DFT results

- KYBeF6 [P21/m]: r2SCAN net magnetic moment μ 0.0 μ_B/atom